Computed values

With HISS+SOC, we obtain for Mg6RhAg [I4/mmm] an electronic DOS in a window of about ±0.2 eV centered on the Fermi energy of 0.251 states/eV per atom. Calculations on ZrNi2In [Fm-3m] (on the lattice of TiNi2In) with LAK yield an electronic DOS in a window of about ±0.2 eV centered on the Fermi energy of 0.707 states/eV per atom, an average Fermi velocity of 3.624 10⁵ m/s, a spin polarization P close to the Fermi level of -8.25 % and a highest spin moment of any atom of 0.201 Bohr magnetons.